Calculated properties

Task: estimate the ωB97X-D3(BJ) result for the gas-phase abstraction Cu(P(CH3)3)Cp + CH3 → Cu(P(CH2)(CH3)2)Cp + CH4.
Answer: Hirshfeld charge on the Cu in the first product 0.28 e, C-H distance (new bond in the second product) 1.10 Å, C-H Mayer bond order (new bond in the second product) 1.00 and Hirshfeld charge on the C in the second product -0.17 e